Simulation summary

- vapor-phase elimination of atomic Cl from SiClI to give SiI: PBE0-D3(BJ)//ωB97X-D3(BJ) (remark: not checked against measurements) bond cleavage energy at 0 K 4.26 eV
- gas-phase dissociation Si(nBu)F2 → Si(nBu)F + F: B2GP-PLYP-D3(BJ)//ωB97X-D3(BJ) (remark: not checked against measurements) bond cleavage energy at 0 K 5.22 eV